Simulation summary

aminated monoclinic HfO₂(001) (bridging NH₂: 3.8 nm⁻², bridging OH: 3.8 nm⁻²), surface Hf atom (bonded to 6 O, and to O of the adsorbate; 1.6 Å below the adsorbate-free surface's top heavy atom) beside reacted acetylacetone (enol) (split into C5H7O2 (on Hf) and H (on N)), at a coverage of 0.95/nm² | r²SCAN ΔSCF on r²SCAN+rVV10 geometries (remark: its lab check passed, but had no case like this; the surface is metastable, as it has a lower form; other products may be lower; less sure for a transition metal in a compound) | Hf 4f7/2 binding energy shift relative to the substrate peak: 0.08 eV | initial-state contribution to the substrate-referenced hafnium 4f7/2 binding-energy shift: -0.03 eV | Hf 4f7/2 core-level shift from the substrate line (final-state part only): 0.11 eV